hybrid DFT (HSE06) predicts that Fe4CoNi15 (P4/mmm) (-3% uniaxial strain along [110], other dimensions held) has a calculated band-gap energy of 0.00 eV.

HSE06+D3 gives CO<sub>2</sub> (Pbcn) (pressure: 2 GPa) a calculated band-gap energy of 8.48 eV.

mBJ gives MgCdS2 (Pmn21) a calculated band-gap energy of 3.42 eV.

GW (G0W0 from PBEsol) gives Tl<sub>5</sub>Br<sub>4</sub>I (C2/m) a calculated band-gap energy of 3.03 eV.

DFT (LDA) gives Cd<sub>5</sub>SnS<sub>5</sub>Te (P3m1) a calculated band-gap energy of 0.00 eV.

rVV10 predicts that MoSnS2Se2 (C2/m) (on the lattice of HfSnS2Se2) has a calculated band-gap energy of 0.00 eV.

PBEsol+DMFT predicts that Ta<sub>4</sub>ZrFe<sub>5</sub> (P4/mmm) (pressure: 6 GPa) has a calculated band-gap energy of 0.00 eV.

DFT (PBEsol) predicts that TiNb<sub>2</sub>Sn (P4<sub>2</sub>/mmc) has a calculated band-gap energy of 0.00 eV.

Measurements on AgInSe2 (I-42d) find a band gap of 1.24 eV (chalcopyrite). DFT (r2SCAN) predicts that chalcopyrite AgInSe2 (I-42d) has a calculated band-gap energy of 0.37 eV.

DFT (LDA) predicts that AsF<sub>3</sub> (P6<sub>3</sub>) (pressure: 4 GPa) (remark: doubtful: it relaxed to a cell whose proportions differ from the given one's by over 8%) has a calculated band-gap energy of 4.78 eV.

AM05 gives La2YSbP (Pmc21) a calculated band-gap energy of 0.00 eV.

HSE06+D3 gives C<sub>10</sub>H<sub>6</sub>Br<sub>2</sub>N<sub>2</sub>O<sub>4</sub> (P-1) a calculated band-gap energy of 2.32 eV.